| Formula | System | Functional | Remark | Result |
|---|---|---|---|---|
| amorphous HfO₂ surface bearing 6.7 OH groups per nm² | reaction [C8H17O3P]H* + Hf(NMe2)4 → [C8H17O3P]Hf(NMe2)3* + HNMe2 (Hf(NMe2)4 = tetrakis(dimethylamido)hafnium) at a full inhibitor layer of octylphosphonic acid (bound by OctPO3H2 + OH* → PC8H17O3* + H* + H2O; 5.0 per nm²), 1.19 nm² cell, gas at 10 Pa | transition-state theory on HSE06-D3(BJ)//r2SCAN+rVV10 | not checked against measurements; from a constrained structure, not a true saddle; one patch of a glass that a learned potential made; the reference layer relaxed to a lower form; with estimated vibrations | Arrhenius activation energy of the reaction from the adsorbed state (250 °C) 7.61 eV; log10 of the rate constant of the reaction from the adsorbed state in s⁻¹ (250 °C) -65.8; log10 of the reaction probability per collision (250 °C) -80.2 |
| amorphous Al2O3 with 7.2 OH per nm² | reaction O-H* + MoO2Cl2 → O-MoO2Cl* + HCl at a full inhibitor layer of pinacolborane (bound by HBpin + H* → BC6H12O2* + H2; 2.7 per nm²), less one molecule per cell,, 1.11 nm² cell, gas at 10 Pa | transition-state theory on optB88-vdW//r2SCAN+rVV10 | not checked against measurements; one patch of a glass that a learned potential made; the slab has a lower form; with estimated vibrations | Arrhenius activation energy of the reaction from the adsorbed state (400 °C) 0.84 eV; log10 of the rate constant of the reaction from the adsorbed state in s⁻¹ (400 °C) 6.9; log10 of the reaction probability per collision (400 °C) -1.1 |
| Si(100)-(2×1), with one Cl on each dimer atom | reaction Ru(tmm)(CO)3 → Ru(tmm)(CO)2* + CO (Ru(tmm)(CO)3 = tricarbonyl(trimethylenemethane)ruthenium), 1.18 nm² cell, gas at 10 Pa | transition-state theory on HSE06-D3(BJ)//r2SCAN+rVV10 | r2SCAN+rVV10 missed its lab check on sticking probabilities | Arrhenius activation energy of the reaction from the adsorbed state (250 °C) 1.94 eV; log10 of the rate constant of the reaction from the adsorbed state in s⁻¹ (250 °C) -4.8; log10 of the reverse rate constant in s⁻¹ (250 °C) 6.7; log10 of the reaction probability per collision (250 °C) -18.8 |
| bare (100) face of TiN | reaction [C3H4F3S]* + Ru(EtCp)2 → EtCp* + [C3H4F3S]Ru(EtCp) (Ru(EtCp)2 = bis(ethylcyclopentadienyl)ruthenium) at a full inhibitor layer of CF3C2H4SH (bound by CF3C2H4SH → C3H4SF3* + ½ H2; 5.6 per nm²), less one molecule per cell,, 1.78 nm² cell, gas at 10 Pa | transition-state theory on rev-vdW-DF2//r2SCAN+rVV10 | not checked against measurements; from a constrained structure, not a true saddle; with estimated vibrations | Arrhenius activation energy of the reaction from the adsorbed state (250 °C) 6.43 eV; log10 of the rate constant of the reaction from the adsorbed state in s⁻¹ (250 °C) -48.5; log10 of the reaction probability per collision (250 °C) -61.9 |
| ruthenium (0001) with 100% of its fcc hollows filled by adsorbed H | reaction Hf(NMe2)4 → HfC8H24N4(H)* (in which its N bonds to the surface's H, with what it took from the surface in brackets; Hf(NMe2)4 = tetrakis(dimethylamido)hafnium), 1.01 nm² cell, gas at 10 Pa | transition-state theory on rev-vdW-DF2//r2SCAN+rVV10 | this method missed its lab check on sticking probabilities; another reaction may be faster | Arrhenius activation energy of the reaction from the adsorbed state (250 °C) 0.54 eV; log10 of the rate constant of the reaction from the adsorbed state in s⁻¹ (250 °C) 8.7; log10 of the reverse rate constant in s⁻¹ (250 °C) 7.3; log10 of the forward rate per site in s⁻¹, ignoring the reverse reaction (250 °C) 0.5 |
| methylated amorphous SiO2 (a model of SiOCH), with 2.8 Si-CH3 and 1.4 OH per nm², carrying the product of O-H* + Ru(acac)2(CO)2 → O-Ru(acac)(CO)2* + Hacac | reaction Ru(acac)(CO)2* + H2 → RuH(CO)2* + Hacac, 1.45 nm² cell, gas at 10 Pa | transition-state theory on ωB97M-V//r2SCAN+rVV10 | not checked against measurements; one patch of a glass that a learned potential made; the slab may have a lower form | Arrhenius activation energy of the reaction from the adsorbed state (250 °C) 0.90 eV; log10 of the rate constant of the reaction from the adsorbed state in s⁻¹ (250 °C) 4.0; log10 of the reverse rate constant in s⁻¹ (250 °C) 2.1; Arrhenius activation energy of desorption of the gaseous product (250 °C) 1.43 eV; log10 of the rate constant of desorption of the gaseous product in s⁻¹ (250 °C) 4.2; log10 of the reaction probability per collision (250 °C) -7.5 |
| W (110), bare | reaction [C6H5N]H* + HfCl4 → [C6H5N]HfCl3* + HCl at a full inhibitor layer of aniline (bound by aniline → C6H6N* + ½ H2; 2.7 per nm²), less one molecule per cell,, 1.48 nm² cell, gas at 10 Pa | transition-state theory on r2SCAN+rVV10 | not checked against measurements; from a constrained structure, not a true saddle; with estimated vibrations | Arrhenius activation energy of the reaction from the adsorbed state (250 °C) 1.21 eV; log10 of the prefactor of the reaction from the adsorbed state in s⁻¹ (250 °C) 13.1; log10 of the rate constant of the reaction from the adsorbed state in s⁻¹ (250 °C) 1.4; log10 of the reaction probability per collision (250 °C) 0.0 |
| disordered RuO2 layer on Ru(0001), with 3.8 OH per nm² (a model of ruthenium's native oxide) | reaction Ru(chd)(CO)3 → Ru(chd)(CO)2* + CO (Ru(chd)(CO)3 = tricarbonyl(1,3-cyclohexadiene)ruthenium), 1.57 nm² cell, gas at 10 Pa | transition-state theory on optB88-vdW//r2SCAN+rVV10 | r2SCAN+rVV10 missed its lab check on sticking probabilities; a lower, reacted state exists; a structure isn't fully relaxed; its electronic state is in doubt; one patch of a glass that a learned potential made; other bonds change too; with estimated vibrations | Arrhenius activation energy of the reaction from the adsorbed state (250 °C) 0.87 eV; log10 of the rate constant of the reaction from the adsorbed state in s⁻¹ (250 °C) 3.6; log10 of the reverse rate constant in s⁻¹ (250 °C) 11.5; log10 of the reaction probability per collision (250 °C) -5.1 |